DFT results

At the r2SCAN+U level, Sr2CdPuO6 (P21/c) shows a size of the spin moment per plutonium atom with spin-orbit interaction included of 0.03 Bohr magnetons.
At the r2SCAN+rVV10 level, Fr2AmCl8 (C2/m) shows a size of the spin moment per americium atom with spin-orbit interaction included of 4.86 Bohr magnetons.
According to r2SCAN+rVV10, Cu2AuF8 (P-1) has a size of the spin moment per copper atom with spin-orbit interaction included of 1.01 Bohr magnetons and a net spin magnetic moment including spin–orbit interaction of 2.99 μB per formula unit.
At the r2SCAN+rVV10 level, IrBr2F2 (Cmmm) shows a size of the spin moment per iridium atom with spin-orbit interaction included of 0.09 Bohr magnetons.
According to DFT-r2SCAN, Rb2U3IrO12 (R-3m) has a size of the spin moment per iridium atom with spin-orbit interaction included of 0.09 Bohr magnetons.
According to r2SCAN+rVV10, RbAg2IrCl8 (P-1) has a size of the spin moment per silver atom with spin-orbit interaction included of 0.16 Bohr magnetons, a size of the spin moment per iridium atom with spin-orbit interaction included of 0.07 Bohr magnetons and a net spin magnetic moment including spin–orbit interaction of 0.77 μB per formula unit.
At the DFT-r2SCAN level, CaZrIrO6 (P-31c) shows a size of the spin moment per iridium atom with spin-orbit interaction included of 1.08 Bohr magnetons and a size of the spin moment per oxygen atom with spin-orbit interaction included of 0.16 Bohr magnetons.
At the r2SCAN+rVV10 level, Tl2IrBr2Cl4 (C2/m) shows a size of the spin moment per iridium atom with spin-orbit interaction included of 0.03 Bohr magnetons and a net spin magnetic moment including spin–orbit interaction of 0.06 μB per formula unit.
According to DFT-r2SCAN, Ba2LaCo2TaO8 (P4/mmm) has a size of the spin moment per cobalt atom with spin-orbit interaction included of 2.36 Bohr magnetons.
At the DFT-r2SCAN level, Sr3ZnIrO6 (C2/c) shows a size of the spin moment per iridium atom with spin-orbit interaction included of 0.22 Bohr magnetons and a net spin magnetic moment including spin–orbit interaction of 0.46 μB per formula unit.
At the DFT-r2SCAN level, CsTlIrF6 (P312) shows a size of the spin moment per iridium atom with spin-orbit interaction included of 0.08 Bohr magnetons.
According to DFT-r2SCAN, Tl2IrF6 (I4/mmm) has a size of the spin moment per iridium atom with spin-orbit interaction included of 0.08 Bohr magnetons.
According to r2SCAN+rVV10, Ag2IrCl8 (C2/m) has a size of the spin moment per iridium atom with spin-orbit interaction included of 0.35 Bohr magnetons and a net spin magnetic moment including spin–orbit interaction of 0.74 μB per formula unit.
At the DFT-r2SCAN level, PdIr2F9 (P321) shows a size of the spin moment per iridium atom with spin-orbit interaction included of 0.06 Bohr magnetons.
At the r2SCAN+rVV10 level, Cs2IrI2Cl4 (I4/mmm) shows a size of the spin moment per iridium atom with spin-orbit interaction included of 0.22 Bohr magnetons and a net spin magnetic moment including spin–orbit interaction of 0.58 μB per formula unit.
According to DFT-r2SCAN, UNiSi (Pnma) has a size of the spin moment per uranium atom with spin-orbit interaction included of 1.83 Bohr magnetons.
According to r2SCAN+rVV10, K2NpI2Cl4 (C2/m) has a size of the spin moment per neptunium atom with spin-orbit interaction included of 2.75 Bohr magnetons.
At the DFT-r2SCAN level, Li2CdIrF8 (Cmmm) shows a size of the spin moment per iridium atom with spin-orbit interaction included of 0.18 Bohr magnetons and a net spin magnetic moment including spin–orbit interaction of 0.37 μB per formula unit.
According to r2SCAN+U, K6PuO6 (R-3) has a size of the spin moment per plutonium atom with spin-orbit interaction included of 0.00 Bohr magnetons and a net spin magnetic moment including spin–orbit interaction of 0.00 μB per formula unit.
At the r2SCAN+rVV10 level, IrH2F6 (P21/c) shows a size of the spin moment per iridium atom with spin-orbit interaction included of 0.24 Bohr magnetons and a net spin magnetic moment including spin–orbit interaction of 0.23 μB per formula unit.
At the DFT-r2SCAN level, Ra2EuBiO6 (C2/m) shows a size of the spin moment per europium atom with spin-orbit interaction included of 5.88 Bohr magnetons.
At the DFT-r2SCAN level, CaIrF6 (Fm-3m) shows a size of the spin moment per iridium atom with spin-orbit interaction included of 0.00 Bohr magnetons and a net spin magnetic moment including spin–orbit interaction of 0.01 μB per formula unit.
According to r2SCAN+rVV10, IrBrCl3 (Cc) has a size of the spin moment per iridium atom with spin-orbit interaction included of 0.21 Bohr magnetons and a size of the spin moment per bromine atom with spin-orbit interaction included of 0.10 Bohr magnetons.
According to DFT-r2SCAN, AgIrF5 (C2/c) has a size of the spin moment per iridium atom with spin-orbit interaction included of 0.32 Bohr magnetons.
According to DFT-r2SCAN, Ba2RhIr3O12 (C2) has a size of the spin moment per rhodium atom with spin-orbit interaction included of 0.24 Bohr magnetons and a net spin magnetic moment including spin–orbit interaction of 0.40 μB per formula unit.
According to DFT-r2SCAN, Ba3Mn2IrO9 (R-3m) has a size of the spin moment per iridium atom with spin-orbit interaction included of 0.00 Bohr magnetons.
According to DFT-r2SCAN, K2Ir3O9 (I23) has a size of the spin moment per iridium atom with spin-orbit interaction included of 0.27 Bohr magnetons.
At the DFT-r2SCAN level, Ba3SrIrO6 (R-3c) shows a size of the spin moment per iridium atom with spin-orbit interaction included of 0.12 Bohr magnetons and a net spin magnetic moment including spin–orbit interaction of 0.22 μB per formula unit.
According to r2SCAN+U, Sr2CrUO6 (P21/c) has a size of the spin moment per chromium atom with spin-orbit interaction included of 2.44 Bohr magnetons and a size of the spin moment per uranium atom with spin-orbit interaction included of 0.81 Bohr magnetons.
According to r2SCAN+rVV10, IrH2Br6 (C2/c) has a size of the spin moment per iridium atom with spin-orbit interaction included of 0.16 Bohr magnetons.
According to DFT-r2SCAN, Fr2IrF6 (I4/mmm) has a size of the spin moment per iridium atom with spin-orbit interaction included of 0.04 Bohr magnetons and a net spin magnetic moment including spin–orbit interaction of 0.08 μB per formula unit.
According to r2SCAN+rVV10, RbLiIrCl6 (P312) has a size of the spin moment per iridium atom with spin-orbit interaction included of 0.05 Bohr magnetons and a net spin magnetic moment including spin–orbit interaction of 0.10 μB per formula unit.